Relaxed structures from a DFT study of Fe on Ta's site in Ta2O5 (C2/c)

They can include metastable forms and reference structures, such as a clean host or a free molecule. Learned potentials proposed many of the starting structures, and made any amorphous part.

A periodic cell (FeO50Ta19, charge +1, net moment 4 μB), relaxed in DD-RSH-CAM with forces of up to 0.28 eV/Å left:
70
Lattice="6.4114 -7.3006 0.0282 -7.7548 -2.4335 5.341 -5.068 -7.3006 -5.3974" pbc="T T T"
Ta -0.917 -13.324 -4.145
O -5.401 -6.788 -4.099
Ta -3.656 -10.898 -3.93
Fe -3.578 -5.954 -3.718
O -1.77 -10.06 -3.366
O -1.783 -14.929 -3.342
O 2.067 -11.825 -2.784
O -4.275 -9.447 -2.817
O -0.805 -12.419 -2.582
O -7.22 -10.002 -2.598
O -0.79 -7.569 -2.596
O -3.289 -11.806 -2.058
O 3.152 -9.388 -1.994
O -3.301 -6.956 -2.009
Ta -7.859 -8.536 -1.496
Ta -1.437 -6.091 -1.456
Ta -1.42 -10.914 -1.425
O -6.09 -7.859 -1.379
Ta -4.238 -13.332 -1.314
O -6.056 -12.799 -1.325
O 0.334 -10.258 -1.296
Ta -4.288 -8.482 -1.253
Ta 2.11 -6.092 -1.287
O 0.338 -5.422 -1.347
Ta 2.13 -10.928 -1.236
O -2.541 -14.317 -0.678
O -8.846 -11.869 -0.712
O -2.463 -9.4 -0.691
O 3.946 -6.973 -0.66
O -2.458 -4.535 -0.676
O -4.922 -14.947 -0.174
O -4.941 -9.997 -0.145
O 1.482 -7.549 -0.111
O -4.931 -5.125 -0.128
O 1.494 -2.593 -0.058
O -7.824 -14.407 0.072
O -1.487 -11.94 0.071
O -7.997 -9.5 0.075
O -1.475 -7.055 0.096
O -1.461 -2.183 0.109
O -3.948 -12.519 0.64
O -10.326 -10.065 0.606
O -3.959 -7.648 0.651
O 2.451 -5.174 0.69
O -3.94 -2.751 0.688
Ta -8.438 -11.03 1.231
Ta -2.106 -8.524 1.237
Ta -8.534 -6.104 1.23
Ta -2.138 -3.672 1.231
O -6.688 -11.651 1.325
O -0.332 -9.193 1.336
O -6.748 -6.765 1.286
O -0.336 -4.297 1.344
Ta -4.9 -10.961 1.398
Ta 1.434 -8.518 1.43
Ta -4.97 -6.115 1.393
O -3.129 -10.066 1.985
O -9.524 -7.614 2.01
O -3.12 -5.209 2.014
O -5.63 -9.488 2.522
O -5.634 -4.641 2.52
O 0.814 -7.028 2.557
O -8.54 -5.107 2.746
O -2.14 -7.564 2.777
O -4.626 -6.983 3.342
O -4.646 -2.11 3.331
Ta -2.8 -10.946 3.942
Ta -2.794 -6.096 3.923
O -1.005 -10.289 4.006
Ta -5.653 -3.65 4.023

A periodic cell (FeO50Ta19, net moment 3 μB), relaxed in DD-RSH-CAM with forces of up to 0.18 eV/Å left:
70
Lattice="6.4114 -7.3006 0.0282 -7.7548 -2.4335 5.341 -5.068 -7.3006 -5.3974" pbc="T T T"
Ta -0.891 -13.343 -4.146
O -5.384 -6.782 -4.021
Ta -3.646 -10.911 -3.946
Fe -3.476 -6.107 -3.809
O -1.791 -14.92 -3.369
O -1.786 -10.07 -3.367
O 2.11 -11.937 -2.787
O -4.272 -9.464 -2.807
O -0.793 -12.43 -2.59
O -7.208 -9.986 -2.614
O -0.795 -7.554 -2.585
O -3.275 -11.82 -2.054
O 3.131 -9.412 -2.023
O -3.272 -6.979 -1.986
Ta -7.849 -8.528 -1.495
Ta -1.423 -10.902 -1.435
O -6.077 -7.827 -1.398
Ta -1.45 -6.089 -1.443
Ta -4.239 -13.329 -1.32
O -6.053 -12.783 -1.326
Ta 2.136 -10.984 -1.287
O 0.342 -10.287 -1.334
Ta -4.296 -8.482 -1.254
Ta 2.104 -6.088 -1.264
O 0.34 -5.421 -1.34
O -2.537 -14.313 -0.676
O -8.852 -11.854 -0.717
O -2.449 -9.397 -0.684
O 3.965 -6.971 -0.652
O -2.454 -4.534 -0.681
O -4.932 -14.946 -0.204
O -4.933 -9.981 -0.132
O 1.483 -7.552 -0.106
O -4.934 -5.115 -0.11
O 1.459 -2.691 -0.11
O -7.858 -14.371 0.07
O -1.49 -11.94 0.059
O -7.851 -9.468 0.058
O -1.464 -7.041 0.112
O -1.477 -2.18 0.089
O -3.967 -12.514 0.643
O -10.313 -10.1 0.585
O -3.959 -7.626 0.669
O 2.456 -5.193 0.692
O -3.95 -2.758 0.674
Ta -8.568 -10.934 1.195
Ta -2.138 -8.521 1.25
Ta -8.549 -6.103 1.219
Ta -2.139 -3.658 1.227
O -6.757 -11.605 1.282
O -0.346 -9.182 1.336
O -6.753 -6.735 1.302
Ta -4.99 -10.978 1.398
Ta 1.433 -8.545 1.431
Ta -4.983 -6.066 1.439
O -0.345 -4.296 1.352
O -3.133 -10.06 1.998
O -9.503 -7.618 1.996
O -3.11 -5.199 2.014
O -5.623 -9.494 2.546
O 0.814 -7.029 2.556
O -5.597 -4.615 2.594
O -8.54 -5.103 2.741
O -2.138 -7.557 2.79
O -4.633 -2.09 3.328
O -4.621 -6.983 3.352
Ta -2.81 -10.95 3.906
Ta -2.793 -6.075 3.928
O -1.028 -10.277 4.056
Ta -5.652 -3.595 4.138

A periodic cell (FeO50Ta19, charge -2, net moment 5 μB), relaxed in DD-RSH-CAM with forces of up to 0.23 eV/Å left:
70
Lattice="6.4114 -7.3006 0.0282 -7.7548 -2.4335 5.341 -5.068 -7.3006 -5.3974" pbc="T T T"
Ta -0.69 -13.438 -4.139
O -5.421 -6.777 -4.05
Ta -3.626 -11 -3.927
Fe -3.614 -6.088 -3.929
O -1.775 -14.944 -3.368
O -1.792 -10.06 -3.381
O 2.144 -11.903 -2.776
O -4.277 -9.486 -2.802
O -0.789 -12.424 -2.598
O -7.197 -9.985 -2.622
O -0.792 -7.555 -2.589
O -3.275 -11.832 -2.045
O 3.13 -9.395 -2.006
O -3.268 -6.98 -1.989
Ta -1.471 -10.988 -1.466
Ta -7.849 -8.505 -1.479
Ta -1.484 -6.075 -1.476
O -6.094 -12.704 -1.38
O 0.316 -10.299 -1.357
O -6.07 -7.851 -1.369
Ta 2.101 -10.955 -1.28
Ta -4.274 -8.486 -1.285
O 0.327 -5.438 -1.342
Ta -4.349 -13.481 -1.197
Ta 2.103 -6.063 -1.217
O -2.418 -14.265 -0.679
O -8.85 -11.851 -0.725
O -2.457 -9.399 -0.686
O 3.962 -6.968 -0.656
O -2.459 -4.53 -0.683
O -4.929 -14.868 -0.18
O -4.934 -9.966 -0.112
O 1.481 -7.568 -0.105
O -4.941 -5.111 -0.113
O 1.467 -2.693 -0.078
O -7.885 -14.351 0.062
O -1.469 -11.906 0.099
O -7.856 -9.475 0.06
O -1.474 -7.037 0.091
O -1.477 -2.177 0.083
O -10.31 -10.114 0.582
O -3.955 -12.492 0.662
O -3.959 -7.619 0.669
O 2.42 -5.193 0.657
O -3.95 -2.756 0.681
Ta -8.58 -10.944 1.199
Ta -2.123 -8.518 1.217
Ta -8.546 -6.106 1.218
Ta -2.14 -3.651 1.229
O -6.754 -11.594 1.289
O -0.337 -9.167 1.34
O -6.747 -6.732 1.321
O -0.353 -4.303 1.329
Ta -4.989 -10.949 1.412
Ta -4.976 -6.069 1.437
Ta 1.451 -8.515 1.459
O -3.123 -10.05 2.002
O -9.475 -7.603 2.001
O -3.122 -5.193 1.996
O -5.609 -9.485 2.576
O 0.811 -7.043 2.568
O -5.593 -4.623 2.597
O -8.544 -5.097 2.746
O -2.141 -7.546 2.766
O -4.628 -6.979 3.339
O -4.619 -2.105 3.342
Ta -2.802 -10.939 3.908
Ta -2.789 -6.073 3.924
O -1.014 -10.287 4.019
Ta -5.652 -3.623 4.162

A periodic cell (FeO50Ta19, charge -3, net moment 4 μB), relaxed in DD-RSH-CAM with forces of up to 0.26 eV/Å left:
70
Lattice="6.4114 -7.3006 0.0282 -7.7548 -2.4335 5.341 -5.068 -7.3006 -5.3974" pbc="T T T"
Ta -0.697 -13.455 -4.141
O -5.513 -6.875 -4.026
Ta -3.636 -11 -3.923
Fe -3.62 -6.127 -3.92
O -1.796 -14.951 -3.354
O -1.785 -10.064 -3.393
O 2.093 -11.845 -2.765
O -4.279 -9.469 -2.81
O -0.788 -12.425 -2.586
O -7.189 -9.982 -2.616
O -0.797 -7.558 -2.595
O -3.267 -11.799 -2.069
O 3.141 -9.377 -2.005
O -3.265 -6.985 -1.923
Ta -1.462 -10.993 -1.479
Ta -7.852 -8.503 -1.474
Ta -1.499 -6.072 -1.486
O -6.099 -12.686 -1.39
Ta 2.091 -10.937 -1.279
O 0.302 -10.265 -1.349
Ta -4.278 -8.49 -1.279
O -6.074 -7.851 -1.35
O 0.322 -5.444 -1.336
Ta -4.361 -13.49 -1.191
Ta 2.09 -6.062 -1.22
O -2.411 -14.259 -0.676
O -8.83 -11.873 -0.744
O -2.463 -9.396 -0.683
O 3.948 -6.966 -0.661
O -2.464 -4.525 -0.68
O -4.938 -14.869 -0.249
O -4.931 -9.972 -0.108
O 1.483 -7.576 -0.111
O -4.944 -5.102 -0.108
O 1.458 -2.7 -0.09
O -7.88 -14.365 0.061
O -1.46 -11.893 0.098
O -7.839 -9.479 0.059
O -1.459 -7.032 0.098
O -1.477 -2.179 0.077
O -10.253 -10.19 0.54
O 2.387 -5.185 0.64
O -3.949 -12.494 0.659
O -3.956 -7.623 0.678
O -3.941 -2.745 0.713
Ta -8.573 -10.955 1.193
Ta -2.115 -8.514 1.202
Ta -8.539 -6.095 1.22
Ta -2.151 -3.644 1.233
O -6.736 -11.607 1.28
O -0.337 -9.175 1.345
O -6.74 -6.728 1.319
O -0.359 -4.295 1.328
Ta -4.985 -10.951 1.42
Ta -4.974 -6.066 1.437
Ta 1.444 -8.503 1.472
O -3.121 -10.045 2.004
O -9.414 -7.57 2.037
O -3.112 -5.2 1.991
O 0.813 -7.021 2.543
O -5.617 -9.484 2.568
O -5.577 -4.63 2.593
O -8.532 -5.075 2.745
O -2.134 -7.554 2.761
O -4.627 -6.987 3.336
O -4.62 -2.102 3.347
Ta -2.796 -10.928 3.909
Ta -2.775 -6.086 3.924
O -1.01 -10.279 4.016
Ta -5.653 -3.628 4.173

A periodic cell (FeO50Ta19, charge -1, net moment 2 μB), relaxed in DD-RSH-CAM with forces of up to 0.23 eV/Å left:
70
Lattice="6.4114 -7.3006 0.0282 -7.7548 -2.4335 5.341 -5.068 -7.3006 -5.3974" pbc="T T T"
Ta -0.616 -13.443 -4.136
O -5.286 -6.682 -4.039
Ta -3.623 -11.001 -3.947
Fe -3.533 -5.996 -3.864
O -1.754 -14.94 -3.378
O -1.808 -10.071 -3.364
O 2.173 -11.936 -2.812
O -4.281 -9.514 -2.788
O -0.798 -12.426 -2.605
O -7.201 -9.995 -2.628
O -0.795 -7.556 -2.586
O -3.294 -6.932 -2.113
O -3.315 -11.898 -2.009
O 3.119 -9.406 -2.013
Ta -1.457 -10.98 -1.473
Ta -7.846 -8.515 -1.491
Ta -1.463 -6.074 -1.486
O 0.326 -10.322 -1.368
O -6.069 -7.85 -1.395
O 0.33 -5.427 -1.36
O -6.078 -12.763 -1.34
Ta 2.119 -10.971 -1.287
Ta -4.274 -8.475 -1.305
Ta -4.309 -13.454 -1.182
Ta 2.117 -6.059 -1.204
O -2.439 -14.28 -0.671
O -8.868 -11.846 -0.709
O -2.461 -9.399 -0.707
O -2.462 -4.532 -0.699
O 3.978 -6.968 -0.638
O -4.942 -9.949 -0.121
O 1.474 -7.543 -0.082
O -4.944 -5.112 -0.123
O 1.455 -2.684 -0.073
O -4.922 -14.911 0.009
O -7.892 -14.355 0.062
O -1.484 -11.917 0.096
O -7.861 -9.474 0.056
O -1.5 -7.042 0.058
O -1.478 -2.175 0.085
O -10.346 -10.055 0.604
O -3.96 -7.605 0.642
O -3.963 -2.765 0.642
O -3.961 -12.486 0.671
O 2.436 -5.189 0.669
Ta -8.602 -10.928 1.193
Ta -2.134 -8.524 1.218
Ta -8.54 -6.099 1.206
Ta -2.129 -3.659 1.221
O -6.774 -11.576 1.29
O -0.337 -9.152 1.321
O -6.753 -6.734 1.317
O -0.354 -4.32 1.325
Ta -5.007 -10.934 1.401
Ta -4.979 -6.058 1.438
Ta 1.46 -8.527 1.454
O -3.125 -10.054 1.995
O -9.55 -7.636 1.951
O -3.126 -5.189 1.998
O -5.598 -9.486 2.593
O -5.601 -4.617 2.606
O 0.794 -7.104 2.651
O -2.15 -7.538 2.754
O -8.559 -5.13 2.754
O -4.625 -6.976 3.34
O -4.613 -2.116 3.334
Ta -2.814 -10.951 3.902
Ta -2.8 -6.071 3.925
O -1.031 -10.289 4
Ta -5.669 -3.601 4.165

A periodic cell (FeO50Ta19, charge -1, net moment 4 μB), relaxed in DD-RSH-CAM with forces of up to 0.21 eV/Å left:
70
Lattice="6.4114 -7.3006 0.0282 -7.7548 -2.4335 5.341 -5.068 -7.3006 -5.3974" pbc="T T T"
Ta -0.678 -13.442 -4.132
Ta -3.617 -10.955 -3.981
O -5.409 -6.775 -4.027
Fe -3.587 -6.137 -3.81
O -1.78 -14.936 -3.358
O -1.797 -10.061 -3.377
O 2.128 -11.896 -2.79
O -4.274 -9.478 -2.809
O -0.808 -12.406 -2.596
O -7.203 -9.992 -2.607
O -0.799 -7.553 -2.591
O -3.304 -11.821 -2.048
O 3.135 -9.396 -2.009
O -3.276 -6.978 -1.99
Ta -1.41 -10.949 -1.465
Ta -7.843 -8.522 -1.492
Ta -1.46 -6.079 -1.462
O -6.08 -7.848 -1.361
Ta -4.245 -13.326 -1.302
O -6.058 -12.787 -1.325
Ta 2.134 -10.968 -1.279
O 0.343 -10.276 -1.326
Ta -4.281 -8.503 -1.274
O 0.333 -5.425 -1.345
Ta 2.11 -6.063 -1.215
O -2.537 -14.311 -0.67
O -8.851 -11.856 -0.726
O -2.454 -9.402 -0.689
O -2.456 -4.528 -0.681
O 3.963 -6.964 -0.641
O -4.923 -14.955 -0.186
O -4.937 -9.982 -0.12
O 1.479 -7.557 -0.102
O -4.938 -5.111 -0.117
O 1.445 -2.683 -0.121
O -7.87 -14.362 0.069
O -1.499 -11.941 0.059
O -7.859 -9.472 0.06
O -1.468 -7.039 0.095
O -1.474 -2.179 0.085
O -10.32 -10.107 0.58
O -3.974 -12.508 0.655
O -3.96 -7.622 0.668
O 2.419 -5.173 0.658
O -3.946 -2.751 0.678
Ta -8.583 -10.932 1.19
Ta -2.13 -8.524 1.227
Ta -8.566 -6.108 1.228
Ta -2.131 -3.659 1.232
O -6.761 -11.595 1.292
O -0.337 -9.166 1.34
O -6.76 -6.724 1.304
O -0.345 -4.297 1.346
Ta -5 -10.955 1.42
Ta 1.452 -8.527 1.446
Ta -4.981 -6.069 1.43
O -3.125 -10.055 2.003
O -9.509 -7.616 1.999
O -3.109 -5.195 2.001
O -5.609 -9.485 2.578
O 0.81 -7.026 2.569
O -5.588 -4.617 2.586
O -8.548 -5.101 2.746
O -2.141 -7.551 2.772
O -4.62 -6.976 3.342
O -4.63 -2.094 3.333
Ta -2.803 -10.935 3.913
Ta -2.802 -6.087 3.929
O -1.018 -10.277 4.004
Ta -5.654 -3.597 4.137

A periodic cell (FeO50Ta19, charge +1, net moment 4 μB), relaxed in HSE06 with forces of up to 0.10 eV/Å left:
70
Lattice="6.4114 -7.3006 0.0282 -7.7548 -2.4335 5.341 -5.068 -7.3006 -5.3974" pbc="T T T"
Ta -0.898 -13.334 -4.13
O -5.401 -6.81 -4.118
Ta -3.659 -10.912 -3.935
Fe -3.588 -5.959 -3.744
O -1.777 -14.94 -3.352
O -1.774 -10.074 -3.368
O 2.055 -11.821 -2.811
O -4.293 -9.441 -2.838
O -0.793 -12.425 -2.559
O -7.201 -10.013 -2.581
O -0.775 -7.577 -2.571
O -3.288 -11.804 -2.045
O 3.149 -9.38 -1.987
O -3.3 -6.952 -2.008
Ta -7.855 -8.535 -1.492
Ta -1.437 -6.083 -1.455
Ta -1.417 -10.912 -1.412
O -6.091 -7.823 -1.386
Ta -4.245 -13.335 -1.312
O -6.058 -12.761 -1.326
O 0.337 -10.229 -1.301
Ta -4.29 -8.474 -1.263
Ta 2.106 -6.084 -1.291
O 0.335 -5.385 -1.342
Ta 2.129 -10.926 -1.249
O -2.539 -14.314 -0.681
O -8.846 -11.865 -0.713
O -2.465 -9.394 -0.698
O 3.939 -6.961 -0.67
O -2.458 -4.527 -0.684
O -4.922 -14.958 -0.19
O -4.961 -10.003 -0.165
O 1.464 -7.557 -0.128
O -4.945 -5.132 -0.148
O 1.478 -2.607 -0.076
O -7.791 -14.404 0.092
O -1.471 -11.934 0.096
O -7.987 -9.488 0.095
O -1.462 -7.043 0.113
O -1.447 -2.172 0.13
O -10.317 -10.075 0.61
O -3.948 -12.522 0.651
O -3.961 -7.654 0.656
O 2.458 -5.18 0.695
O -3.941 -2.762 0.688
Ta -8.447 -11.031 1.244
Ta -2.103 -8.529 1.24
Ta -8.534 -6.109 1.245
Ta -2.134 -3.68 1.236
O -6.696 -11.677 1.324
O -0.333 -9.228 1.334
O -6.749 -6.794 1.289
O -0.337 -4.337 1.343
Ta -4.909 -10.961 1.392
Ta 1.43 -8.526 1.42
Ta -4.974 -6.113 1.389
O -3.131 -10.073 1.98
O -9.526 -7.627 1.998
O -3.121 -5.218 2.006
O -5.648 -9.474 2.507
O 0.801 -7.022 2.541
O -5.645 -4.629 2.511
O -2.123 -7.572 2.794
O -8.528 -5.116 2.772
O -4.64 -2.1 3.332
O -4.622 -6.971 3.352
Ta -2.788 -6.09 3.928
Ta -2.799 -10.936 3.952
O -1.007 -10.255 4.002
Ta -5.655 -3.635 4.028

A periodic cell (FeO50Ta19, net moment 7 μB), relaxed in HSE06 with forces of up to 0.24 eV/Å left:
70
Lattice="6.4114 -7.3006 0.0282 -7.7548 -2.4335 5.341 -5.068 -7.3006 -5.3974" pbc="T T T"
Ta -0.881 -13.348 -4.135
O -5.401 -6.823 -4.025
Ta -3.659 -10.91 -3.95
Fe -3.469 -6.115 -3.807
O -1.796 -14.931 -3.377
O -1.787 -10.075 -3.375
O 2.104 -11.929 -2.823
O -4.288 -9.455 -2.823
O -0.779 -12.44 -2.569
O -7.193 -9.995 -2.597
O -0.778 -7.563 -2.565
O -3.274 -11.816 -2.045
O 3.131 -9.406 -2.017
O -3.266 -6.971 -1.974
Ta -7.842 -8.523 -1.489
Ta -1.419 -10.895 -1.43
O -6.078 -7.791 -1.401
Ta -1.434 -6.084 -1.43
Ta -4.248 -13.336 -1.319
O -6.055 -12.745 -1.323
Ta 2.131 -10.984 -1.302
O 0.347 -10.259 -1.341
Ta -4.305 -8.472 -1.257
Ta 2.103 -6.083 -1.276
O 0.344 -5.385 -1.334
O -2.531 -14.304 -0.684
O -8.856 -11.843 -0.725
O -2.452 -9.387 -0.693
O 3.956 -6.961 -0.663
O -2.456 -4.528 -0.69
O -4.956 -14.961 -0.218
O -4.948 -9.991 -0.152
O 1.467 -7.562 -0.126
O -4.949 -5.126 -0.135
O 1.446 -2.695 -0.127
O -7.842 -14.362 0.088
O -1.475 -11.927 0.077
O -7.837 -9.457 0.076
O -1.449 -7.033 0.134
O -1.465 -2.174 0.105
O -10.314 -10.095 0.592
O -3.966 -12.526 0.652
O -3.959 -7.635 0.673
O 2.456 -5.199 0.701
O -3.95 -2.77 0.676
Ta -8.562 -10.939 1.203
Ta -8.541 -6.106 1.228
Ta -2.136 -3.665 1.234
O -6.759 -11.637 1.282
O -0.347 -9.217 1.336
Ta -2.133 -8.529 1.258
O -6.75 -6.766 1.302
Ta -4.994 -10.987 1.39
Ta 1.427 -8.552 1.421
Ta -4.989 -6.066 1.432
O -0.347 -4.332 1.353
O -3.138 -10.069 1.991
O -9.489 -7.623 2.001
O -3.114 -5.208 2.005
O -5.64 -9.484 2.524
O 0.794 -7.027 2.542
O -5.613 -4.602 2.573
O -2.124 -7.564 2.806
O -8.522 -5.106 2.759
O -4.63 -2.081 3.334
O -4.619 -6.972 3.358
Ta -2.805 -10.941 3.917
Ta -2.785 -6.071 3.938
O -1.029 -10.242 4.058
Ta -5.659 -3.586 4.131

A periodic cell (FeO50Ta19, charge -1, net moment 4 μB), relaxed in HSE06 with forces of up to 0.23 eV/Å left:
70
Lattice="6.4114 -7.3006 0.0282 -7.7548 -2.4335 5.341 -5.068 -7.3006 -5.3974" pbc="T T T"
Ta -0.683 -13.445 -4.122
Ta -3.622 -10.959 -3.988
O -5.408 -6.804 -4.034
Fe -3.605 -6.148 -3.827
O -1.784 -14.944 -3.366
O -1.797 -10.071 -3.384
O 2.117 -11.892 -2.812
O -4.289 -9.473 -2.826
O -0.791 -12.416 -2.576
O -7.188 -10.003 -2.589
O -0.782 -7.564 -2.569
O -3.299 -11.814 -2.041
O 3.137 -9.388 -2.001
O -3.276 -6.97 -1.988
Ta -1.404 -10.939 -1.456
Ta -7.837 -8.519 -1.485
Ta -1.45 -6.073 -1.457
O -6.079 -7.814 -1.365
Ta -4.251 -13.325 -1.304
O -6.06 -12.755 -1.321
Ta 2.131 -10.962 -1.289
O 0.345 -10.243 -1.331
Ta -4.287 -8.498 -1.282
O 0.334 -5.389 -1.341
Ta 2.106 -6.058 -1.226
O -2.538 -14.305 -0.675
O -8.852 -11.844 -0.734
O -2.457 -9.395 -0.697
O -2.457 -4.52 -0.688
O 3.959 -6.955 -0.649
O -4.919 -14.955 -0.192
O -4.955 -9.99 -0.139
O 1.464 -7.565 -0.12
O -4.953 -5.119 -0.137
O 1.433 -2.691 -0.139
O -7.859 -14.354 0.088
O -1.48 -11.93 0.078
O -7.845 -9.463 0.079
O -1.46 -7.031 0.111
O -1.46 -2.169 0.105
O -10.321 -10.116 0.589
O -3.969 -12.511 0.663
O -3.962 -7.63 0.672
O 2.424 -5.185 0.668
O -3.944 -2.761 0.686
Ta -8.579 -10.939 1.201
Ta -2.125 -8.527 1.232
Ta -8.563 -6.111 1.237
Ta -2.125 -3.667 1.236
O -6.763 -11.628 1.293
O -0.337 -9.2 1.337
O -6.76 -6.757 1.304
O -0.344 -4.331 1.345
Ta -5.003 -10.962 1.41
Ta 1.445 -8.532 1.437
Ta -4.989 -6.074 1.423
O -3.13 -10.062 1.996
O -9.502 -7.624 2.001
O -3.112 -5.205 1.993
O -5.625 -9.476 2.558
O 0.793 -7.019 2.554
O -5.604 -4.606 2.569
O -2.126 -7.561 2.789
O -8.53 -5.108 2.766
O -4.619 -6.967 3.349
O -4.625 -2.087 3.337
Ta -2.798 -10.93 3.921
Ta -2.796 -6.084 3.936
O -1.02 -10.241 4.007
Ta -5.66 -3.588 4.13

A periodic cell (FeO50Ta19, charge +1, net moment 6 μB), relaxed in DD-RSH-CAM with forces of up to 0.16 eV/Å left:
70
Lattice="6.4114 -7.3006 0.0282 -7.7548 -2.4335 5.341 -5.068 -7.3006 -5.3974" pbc="T T T"
Ta -0.918 -13.324 -4.143
O -5.398 -6.785 -4.111
Ta -3.654 -10.893 -3.929
Fe -3.578 -5.962 -3.717
O -1.77 -10.061 -3.368
O -1.781 -14.929 -3.343
O 2.068 -11.826 -2.782
O -4.276 -9.444 -2.819
O -0.807 -12.418 -2.583
O -7.219 -10.002 -2.597
O -0.789 -7.571 -2.595
O -3.29 -11.807 -2.059
O 3.153 -9.386 -1.994
O -3.301 -6.961 -2.004
Ta -7.861 -8.534 -1.493
Ta -1.441 -6.09 -1.459
Ta -1.418 -10.916 -1.426
O -6.09 -7.862 -1.376
Ta -4.24 -13.33 -1.312
O -6.055 -12.795 -1.327
O 0.334 -10.258 -1.295
Ta 2.108 -6.091 -1.291
O 0.337 -5.423 -1.349
Ta 2.133 -10.928 -1.239
Ta -4.289 -8.485 -1.25
O -2.544 -14.319 -0.679
O -8.85 -11.87 -0.712
O -2.463 -9.403 -0.689
O 3.945 -6.973 -0.659
O -2.457 -4.536 -0.674
O -4.933 -14.95 -0.18
O -4.942 -10 -0.144
O 1.481 -7.547 -0.107
O -4.932 -5.124 -0.127
O 1.493 -2.596 -0.062
O -7.819 -14.409 0.073
O -1.485 -11.94 0.071
O -7.995 -9.502 0.074
O -1.475 -7.054 0.096
O -1.462 -2.182 0.109
O -3.95 -12.52 0.641
O -10.327 -10.063 0.61
O -3.959 -7.647 0.652
O 2.452 -5.171 0.686
O -3.94 -2.75 0.687
Ta -8.437 -11.029 1.232
Ta -2.105 -8.523 1.234
Ta -8.537 -6.108 1.229
Ta -2.136 -3.67 1.234
O -6.69 -11.652 1.325
O -0.332 -9.191 1.336
O -6.75 -6.764 1.286
O -0.335 -4.296 1.348
Ta -4.901 -10.962 1.402
Ta 1.436 -8.519 1.43
Ta -4.971 -6.114 1.391
O -3.129 -10.066 1.986
O -9.52 -7.615 2.008
O -3.121 -5.209 2.015
O -5.631 -9.487 2.522
O -5.634 -4.639 2.519
O 0.816 -7.026 2.558
O -8.541 -5.106 2.745
O -2.139 -7.563 2.777
O -4.625 -6.981 3.344
O -4.645 -2.111 3.332
Ta -2.797 -10.943 3.942
Ta -2.791 -6.097 3.92
O -1.004 -10.291 4.007
Ta -5.649 -3.65 4.024

A periodic cell (FeO50Ta19, net moment 3 μB), relaxed in DD-RSH-CAM with forces of up to 0.26 eV/Å left:
70
Lattice="6.4114 -7.3006 0.0282 -7.7548 -2.4335 5.341 -5.068 -7.3006 -5.3974" pbc="T T T"
Ta -0.679 -13.42 -4.139
Ta -3.609 -10.913 -4.021
O -5.402 -6.764 -4.049
Fe -3.597 -6.289 -3.637
O -1.793 -10.043 -3.386
O -1.785 -14.913 -3.349
O 2.16 -11.93 -2.808
O -4.273 -9.452 -2.823
O -0.805 -12.392 -2.605
O -7.215 -9.988 -2.605
O -0.802 -7.553 -2.575
O -3.285 -11.754 -2.099
O 3.134 -9.414 -2.021
O -3.272 -7.012 -1.91
Ta -1.38 -10.925 -1.467
Ta -7.836 -8.525 -1.514
Ta -4.214 -13.185 -1.372
O -6.056 -12.749 -1.356
Ta -1.415 -6.089 -1.428
Ta 2.157 -11 -1.284
O 0.372 -10.283 -1.32
O -6.079 -7.859 -1.348
O 0.354 -5.409 -1.328
Ta -4.293 -8.565 -1.235
Ta 2.133 -6.057 -1.213
O -2.629 -14.324 -0.67
O -8.866 -11.836 -0.732
O -2.442 -9.408 -0.68
O -2.44 -4.532 -0.673
O 3.966 -6.96 -0.646
O -4.896 -14.885 -0.152
O 1.43 -2.67 -0.167
O -4.924 -10.044 -0.122
O 1.481 -7.535 -0.089
O -4.925 -5.134 -0.13
O -1.556 -11.971 0.019
O -7.855 -14.346 0.056
O -7.878 -9.449 0.059
O -1.455 -7.037 0.128
O -1.473 -2.177 0.077
O -4.039 -12.594 0.628
O -10.347 -10.092 0.588
O -3.962 -7.65 0.691
O 2.433 -5.15 0.65
O -3.945 -2.751 0.67
Ta -8.596 -10.905 1.182
Ta -2.131 -8.531 1.246
Ta -8.583 -6.136 1.233
Ta -2.124 -3.66 1.224
O -6.781 -11.594 1.291
O -0.331 -9.171 1.342
O -6.772 -6.732 1.287
O -0.332 -4.278 1.349
Ta 1.451 -8.532 1.439
Ta -4.99 -6.09 1.418
Ta -5.028 -10.972 1.46
O -3.131 -10.069 2.003
O -9.515 -7.641 2.015
O -3.107 -5.196 1.993
O -5.619 -9.49 2.574
O 0.787 -7.043 2.619
O -5.595 -4.612 2.556
O -8.56 -5.104 2.729
O -2.136 -7.561 2.795
O -4.618 -6.965 3.335
O -4.637 -2.085 3.325
Ta -2.783 -10.926 3.908
Ta -2.792 -6.068 3.914
O -1.009 -10.255 4
Ta -5.637 -3.602 4.097
